Computed values

| Crystal | Space group | Method | Result |
|---|---|---|---|
| triclinic Tl<sub>3</sub>B<sub>3</sub>Se<sub>10</sub> | #2 | r²SCAN with spin–orbit coupling | VB spin splitting 0.00 meV; spin-splitting coefficient α<sub>VB</sub> 0.00 eV Å; magnitude of the conduction-band spin splitting 0.00 meV; linear spin-splitting coefficient of the conduction band 0.00 eV Å |
| V4OF11 | P1 | HSE06 | theoretical band gap E<sub>g</sub> 2.78 eV |
| CsHO10P3V | C2/c | r²SCAN+U shifted to the HSE06 gap | RI (long-wavelength limit) 1.60; high-frequency dielectric constant 2.56; 589 nm refractive index 1.62; birefringence Δn at long wavelengths 0.038; birefringence at 589 nm 0.043; constringence 57 |
| Na3CeF8 | Pm-3m, no. 221 | r²SCAN | interband ε<sub>2</sub> at 0.5 eV 3.1; interband ε<sub>2</sub> at 0.75 eV 0.24; interband ε<sub>2</sub> at 1 eV 0.34; interband ε<sub>2</sub> at 1.25 eV 0.48; interband ε<sub>2</sub> at 1.5 eV 0.04; interband ε<sub>2</sub> at 2 eV 0.07 |
| monoclinic Tl<sub>2</sub>HoErSe<sub>4</sub> | #10 | r²SCAN+rVV10 | electron effective mass m* 0.87 m₀ |
| monoclinic Ba<sub>6</sub>Si<sub>2</sub>I<sub>3</sub>Cl | #12 | r²SCAN+rVV10 | formation energy -1.40 eV/atom |
| cubic Zr<sub>3</sub>Cu<sub>3</sub>O | #227 | r²SCAN | Zr 4d PDOS at E<sub>F</sub> (states/eV/Zr atom) 1.20; Cu 3d PDOS at E<sub>F</sub> (states/eV/Cu atom) 0.16; O 2p PDOS at E<sub>F</sub> (states/eV/O atom) 0.065 |
| triclinic C<sub>18</sub>H<sub>20</sub>O<sub>4</sub> | #2 | HSE06 | theoretical lowest direct bandgap 4.90 eV; theoretical band gap with SOC 4.82 eV |